Simulation summary

Formula & Symmetry & Case & Theory & Remark & Result \\
\hline
WFr$_{2}$Br$_{6}$ & No. 225 & - & BEEF-vdW & - & volume per atom 39.9 A^3/atom \\
YbAsO4 & I41/amd & - & DFT-PBEsol & - & c$_{44}$ 71.98 GPa; Poisson's ratio from the Hill-averaged bulk and shear moduli 0.308; polycrystalline longitudinal sound velocity 5.905 km s⁻¹; v$_t$ (polycrystal) 3.112 km s⁻¹; Debye characteristic temperature from elastic data 446.1 K \\
PtRh$_2$S$_4$ & I4$_1$/amd & - & MS-PBEl & - & electronic DOS in a window of about ±0.4 eV centered on the Fermi energy 0.511 states/eV per atom \\
Cd3Zn3S2Se4 & P3m1 & neutral Cd-on-Zn antisite (next to 3 S and 1 Se), 48-atom cell, from the pure elements & r²SCAN+D4 & - & ΔE$_f$ 0.01 eV \\
K$_2$CuNbSe$_4$ & Fddd & - & r²SCAN+D3(BJ)-ATM & - & computed direct band gap 2.050 eV \\
WCo4Al & P-3m1 & (10-10) surface, 4.0 Å film & DFT-r2SCAN & - & electronic DOS in a window of about ±0.2 eV centered on the Fermi energy 0.829 states/eV per atom; spin polarization around the Fermi energy -30.89 %; largest atomic spin magnetic moment 2.038 μB \\
In3Ga4AlN8 & R3m & Pb substituting for In (site 2 of 3), 1 in 9 & DFT-r2SCAN & - & computed energy gap between occupied and unoccupied states 0.000 eV \\
InGa$_4$NAs$_4$ & Cm & neutral Ga vacancy ($\mathrm{V_{Ga}}$) (site 3 of 4), 30-atom cell & r²SCAN+D3(BJ) & doubtful: the moment doesn't fit the electron count, so bands are partly filled on this k-mesh & net spin magnetization integrated over the cell 0.524 μB; largest atomic spin magnetic moment 0.082 μB \\
Zr4Al & I4/m & (110) surface, 5.0 Å film & r²SCAN+SOC & - & electronic DOS in a window of about ±0.2 eV centered on the Fermi energy 1.322 states/eV per atom \\
NbAu$_4$ & I4/m & (100) surface plane, 9.6 Å film & PET-OMat-S (machine-learned potential) & - & surface energy 1.48 J/m² \\
GeAs$_2$Te$_4$ & R$\bar{3}$m & Mn substitutional on Te ($\mathrm{Mn_{Te}}$) (3-fold site), 1 in 16 & DFT (LDA) & doubtful: the moment doesn't fit the electron count, so bands are partly filled on this k-mesh & net spin magnetization integrated over the cell 3.323 μB; largest atomic spin magnetic moment 3.583 μB \\
double perovskite strontium aluminum niobate & - & Sn substitutional on Nb ($\mathrm{Sn_{Nb}}$), 1 in 4 & DFT-PBEsol & - & substitution energy E$_{sub}$ 6.10 eV \\
Ga$_4$PAs$_3$ & P$\bar{4}$m2 & neutral antisite P on the As sublattice ($\mathrm{P_{As}}$) (site 2 of 2), 32-atom cell, from the pure elements & DFT (LDA) & doubtful: it includes the strain energy of another functional's geometry & ΔE$_f$ -0.10 eV \\
Hf$_2$TaSSe$_5$ & Cm & - & HSE06+D3(BJ) & doubtful: it includes the strain energy of another functional's geometry & heat of formation -1.33 eV/atom \\
Ta$_2$SnO$_6$ & C2/c & vanadium substitutional on Sn, 1 in 4 & r²SCAN+rVV10 & - & net spin magnetization integrated over the cell 3 μB; largest atomic spin magnetic moment 2.177 μB \\
V$_{12}$MnAl$_3$ & Pmmm & neutral Al vacancy ($\mathrm{Vac_{Al}}$) (site 2 of 2), 32-atom cell, from the pure elements & MACE-MPA-0 (machine-learned potential) & - & ΔE$_f$ 3.21 eV \\